Q: What does r²SCAN+D3(BJ)-ATM give for a neutral Vac(Ga) center (site 4 of 4) in gallium aluminum phosphide Ga2AlP3 [Pm] (24-atom supercell) (remark: doubtful: the moment doesn't fit the electron count, so bands are partly filled on this k-mesh)?
A: The cell spin magnetic moment is 1.406 Bohr magnetons and the maximum site-projected spin moment is 0.227 Bohr magnetons.

Task: estimate the HSE06 hybrid DFT result for Fe substituting for Ni in YNi4In [F-43m] (1 in 16) (remark: doubtful).
Answer: cell spin magnetic moment 10.55 Bohr magnetons

Q: What does r²SCAN+D3(BJ) give for an Ir(Ge) center in Zr3GeO8 [I-42m] (1 out of 4)?
A: The cell spin magnetic moment is 1 Bohr magnetons and the maximum site-projected spin moment is 0.528 Bohr magnetons.

Task: estimate the r²SCAN+D3(BJ)-ATM result for a P(O) center (4-fold site) in strontium gold oxide SrAuO2 [C2/m] (1 out of 12).
Answer: cell spin magnetic moment 1 Bohr magnetons and maximum site-projected spin moment 0.363 Bohr magnetons

Q: What does r2SCAN meta-GGA give for a neutral Vac(O) center (site 4 of 5) in yttrium tantalum niobium oxide Y6TaNbO14 [C2/m] (44-atom supercell) (remark: doubtful: two programs disagree under PBEsol)?
A: The cell spin magnetic moment is 2 Bohr magnetons.

Q: What does r2SCAN meta-GGA give for a P(Zn) center in ZnGeO3 [Pnma] (with 25% phosphorus)?
A: The cell spin magnetic moment is 1 Bohr magnetons and the maximum site-projected spin moment is 0.189 Bohr magnetons.

Task: estimate the r2SCAN meta-GGA result for a Pd(In) center in hexagonal InGaO3 [P63/mmc] (1 out of 8).
Answer: cell spin magnetic moment 1 Bohr magnetons and maximum site-projected spin moment 0.613 Bohr magnetons

Q: What does DFT (PBEsol) give for a Na(Ge) center in HfGeO4 [C2/c] (1 out of 4) (remark: doubtful: it relaxed to a cell whose proportions differ from the given one's by over 8%)?
A: The cell spin magnetic moment is 3 Bohr magnetons and the maximum site-projected spin moment is 0.357 Bohr magnetons.

Q: What does DFT (PBEsol) give for a Mn(Cr) center in sodium chromium hydride Na3CrH6 [R-3] (1 out of 7)?
A: The cell spin magnetic moment is 20 Bohr magnetons and the maximum site-projected spin moment is 2.184 Bohr magnetons.

Task: estimate the MGGAC result for a Eu(K) center in potassium thallium chloride KTlCl2 [R3m] (1 out of 7).
Answer: cell spin magnetic moment 7.941 Bohr magnetons and maximum site-projected spin moment 6.614 Bohr magnetons

Task: estimate the r2SCAN meta-GGA result for a Bi(Zn) center (site 2 of 3) in zinc molybdenum oxide Zn3Mo2O9 [P21/m] (1 out of 6).
Answer: cell spin magnetic moment 1 Bohr magnetons

Q: What does r2SCAN meta-GGA give for a Cr(Al) center in Ti-Al compound Ti3Al [P63/mmc] (1 out of 6) (remark: doubtful: the moment doesn't fit the electron count, so bands are partly filled on this k-mesh)?
A: The cell spin magnetic moment is 2.078 Bohr magnetons and the maximum site-projected spin moment is 3.267 Bohr magnetons.

Q: What does OFR2 give for a neutral Mo vacancy in Mg3MoO6 [R3] (70-atom cell)?
A: The cell spin magnetic moment is 6 Bohr magnetons and the maximum site-projected spin moment is 0.702 Bohr magnetons.

Q: What does BEEF-vdW give for V substituting for Mo in a sheet of MgTeMoO6 (1 in 4)?
A: The cell spin magnetic moment is 1 Bohr magnetons and the maximum site-projected spin moment is 0.235 Bohr magnetons.

Task: estimate the TASK result for a Ca(Na) center in CsNaPH [P3m1] (1 out of 9).
Answer: cell spin magnetic moment 1 Bohr magnetons

Q: What does r2SCAN meta-GGA give for a Bi(Te) center in Cs2TeOF4 [Cmcm] (1 out of 4)?
A: The cell spin magnetic moment is 1 Bohr magnetons and the maximum site-projected spin moment is 0.887 Bohr magnetons.

Q: What does HLE16 give for a neutral Vac(Cl) center (site 1 of 2) in Cs4Cl3Br [I4/mmm] (32-atom supercell)?
A: The cell spin magnetic moment is 1.015 Bohr magnetons and the maximum site-projected spin moment is 0.014 Bohr magnetons.

Task: estimate the LC-ωPBE result for a vanadium dopant on a Si site in CuSiO3 [Pmma] (1 out of 8) (remark: not the ground state; doubtful).
Answer: cell spin magnetic moment 7 Bohr magnetons and maximum site-projected spin moment 0.793 Bohr magnetons

Task: estimate the DFT-LDA result for a Zn(Al) center (site 4 of 5) in GaAl5P5As [P3m1] (1 out of 20) (remark: doubtful).
Answer: cell spin magnetic moment 0.333 Bohr magnetons and maximum site-projected spin moment 0.046 Bohr magnetons

Task: estimate the r2SCAN meta-GGA result for Si substituting for N in P4N3Cl11 [R3] (1 in 6).
Answer: cell spin magnetic moment 1 Bohr magnetons and maximum site-projected spin moment 0.282 Bohr magnetons

Task: estimate the SCAN+rVV10 result for a neutral Vac(Bi) center in Na-Li-La-Bi compound NaLi2LaBi2 [C2/m] (24-atom supercell).
Answer: cell spin magnetic moment 1 Bohr magnetons and maximum site-projected spin moment 0.116 Bohr magnetons

Q: What does r2SCAN meta-GGA give for a Te(Br) center (next to 2 Ca) in rubidium calcium bromide Rb2CaBr4 [C2/m] (1 out of 20)?
A: The cell spin magnetic moment is 1 Bohr magnetons.

Task: estimate the HSE06 hybrid DFT result for a Ru(Co) center (site 6 of 8) in Co-Ni-Cu compound Co4Ni2Cu [P3m1] (with 12.5% ruthenium) (remark: doubtful).
Answer: cell spin magnetic moment 17.63 Bohr magnetons

Q: What does DFT (PBEsol) give for a neutral H(i) center in K2NaCoN6O12 [Fm-3] (44-atom supercell) (remark: doubtful: the cell isn't fully relaxed)?
A: The cell spin magnetic moment is 1 Bohr magnetons and the maximum site-projected spin moment is 0.219 Bohr magnetons.

Task: estimate the r²SCAN+rVV10 result for a neutral Ir interstitial in Mg2IrInO6 [R3] (40-atom cell) (remark: not the ground state).
Answer: cell spin magnetic moment 3 Bohr magnetons and maximum site-projected spin moment 0.697 Bohr magnetons

Q: What does r2SCAN meta-GGA give for P substituting for O in Na2Ba2UO2S4 [P-1] (1 in 6)?
A: The cell spin magnetic moment is 1 Bohr magnetons and the maximum site-projected spin moment is 1.212 Bohr magnetons.

Q: What does r2SCAN meta-GGA give for a neutral Vac(Ni) center in alpha-K3NiO2 (24-atom supercell)?
A: The cell spin magnetic moment is 4 Bohr magnetons and the maximum site-projected spin moment is 1.039 Bohr magnetons.

Task: estimate the DFT (PBEsol) result for a W(Ge) center in alpha-quartz GeO2 [P3121] (1 out of 9) (remark: doubtful: the moment doesn't fit the electron count, so bands are partly filled on this k-mesh).
Answer: cell spin magnetic moment 1.29 Bohr magnetons and maximum site-projected spin moment 0.493 Bohr magnetons

Q: What does DFT (PBEsol) give for a neutral Ga vacancy in BiGaSe3 [P-1] (30-atom cell) (remark: doubtful: the moment doesn't fit the electron count, so bands are partly filled on this k-mesh)?
A: The cell spin magnetic moment is 0.881 Bohr magnetons and the maximum site-projected spin moment is 0.155 Bohr magnetons.

Task: estimate the DFT-LDA result for a Ba(K) center in potassium lanthanum tantalum oxide KLa2TaO6 [R3] (1 out of 4) (remark: doubtful: the moment doesn't fit the electron count, so bands are partly filled on this k-mesh).
Answer: cell spin magnetic moment 0.707 Bohr magnetons and maximum site-projected spin moment 0.233 Bohr magnetons

Q: What does r2SCAN meta-GGA give for Zn substituting for Au in AuCuF6 [R-3] (1 in 4) (remark: doubtful: two programs disagree under PBEsol)?
A: The cell spin magnetic moment is 0.000 Bohr magnetons and the maximum site-projected spin moment is 0.001 Bohr magnetons.

Q: What does TASK give for a Fe(B) center in chalcopyrite CuBSe2 (1 out of 10)?
A: The cell spin magnetic moment is 4.975 Bohr magnetons and the maximum site-projected spin moment is 3.672 Bohr magnetons.